First-principles data

DFT (r2SCAN) predicts that monoclinic Cu2Ga2TeSe3 in C2, #5 has a static dielectric constant of 12.6.
DFT (r2SCAN) gives monoclinic Ba2CaWO6 (barium calcium tungsten oxide) in C2/m, #12 a static dielectric constant of 26.1.
DFT (r2SCAN) predicts that orthorhombic K2ZnO2 (potassium zinc oxide) in Ibam, #72 has a static dielectric constant of 11.9.
r²SCAN+U and HSE06 gives orthorhombic MnSeO4 in Pnma, #62 a static dielectric constant of 9.3.
DFT (r2SCAN) predicts that trigonal KScMo2O8 (potassium scandium molybdenum oxide) in P-3m1, #164 has a static dielectric constant of 8.3.
DFT (r2SCAN) gives CuGa5S8 in C2 a static dielectric constant of 9.3.
r²SCAN and HSE06 predicts that hexagonal GdCl3 has a static dielectric constant of 9.2.
DFT (r2SCAN) gives tetragonal ZnPtTeO6 in P42nm, #102 a static dielectric constant of 12.1.
r²SCAN and r²SCAN+rVV10 predicts that orthorhombic CaY2Se4 (calcium yttrium selenide) in Imma, #74 has a static dielectric constant of 13.5.
r²SCAN+U and HSE06 predicts that monoclinic ZnMnO(PO4) in C2/c, #15 has a static dielectric constant of 12.5.
PBEsol+U predicts that CaCoRuO6 in P312 has a static dielectric constant of 21.9.
r²SCAN and r²SCAN+rVV10 gives Cs3Re3S4I4 in Fm-3m a static dielectric constant of 5.9.
r²SCAN+U and HSE06 gives rhombohedral MgMoF6 (magnesium molybdenum fluoride) in R-3, #148 a static dielectric constant of 5.4.
DFT (r2SCAN) predicts that monoclinic TlV3O8 (thallium vanadium oxide) in P21/m, #11 has a static dielectric constant of 22.2.
DFT (r2SCAN) gives monoclinic BaPt(PO4)2 in C2/m, #12 a static dielectric constant of 8.8.
r²SCAN and r²SCAN+rVV10 gives tetragonal BaLa2Se4 (barium lanthanum selenide) in I-42d, #122 a static dielectric constant of 19.5.
DFT (r2SCAN) predicts that monoclinic Pb2As3O6Br in P21/m, #11 has a static dielectric constant of 25.6.
DFT (r2SCAN) gives rhombohedral Sr3Y(BO3)3 in R-3, #148 a static dielectric constant of 11.2.
DFT (r2SCAN) gives half-Heusler TbNiSb a static dielectric constant of 19.9.
r²SCAN and r²SCAN+rVV10 gives chalcopyrite AgGaSe2 in I-42d a static dielectric constant of 10.4. Measurements on it find a static permittivity of 9.05 (in the basal plane).
r²SCAN+U and HSE06 predicts that monoclinic Ca2AlVO5 (calcium aluminum vanadium oxide) in Cm, #8 has a static dielectric constant of 13.7.
r²SCAN and HSE06 predicts that tetragonal Gd2ReO5 (gadolinium rhenium oxide) in P4/n, #85 has a static dielectric constant of 20.1.
DFT (r2SCAN) gives BiScO3 in R3m a static dielectric constant of 15.3.
r²SCAN+U and HSE06 gives triclinic FeTi4(PO4)6 in P-1, #2 a static dielectric constant of 11.9.
r²SCAN and r²SCAN+rVV10 gives tetragonal TlAgI2 (thallium silver iodide) in I4/mcm, #140 a static dielectric constant of 17.1.
r²SCAN+U and HSE06 predicts that monoclinic LiFeSiO4 in Pc, #7 has a static dielectric constant of 6.0.
DFT (r2SCAN) predicts that Na2Ti3O7 in P21/m has a static dielectric constant of 25.8.
r²SCAN+U+rVV10 and HSE06 predicts that monoclinic Co(O2)F2 in P2/c, #13 has a static dielectric constant of 3.2.
DFT (r2SCAN) predicts that tetragonal Ba3Hf2O7 (barium hafnium oxide) in I4/mmm, #139 has a static dielectric constant of 30.1.
DFT (r2SCAN) gives AgCrO3F in C2/m a static dielectric constant of 6.9.
DFT (r2SCAN) gives orthorhombic Y2HfS5 (yttrium hafnium sulfide) in Pnma, #62 a static dielectric constant of 17.8.
DFT (r2SCAN) gives tetragonal Sr5Ag2O8 (strontium silver oxide) in I4/mmm, #139 a static dielectric constant of 13.5.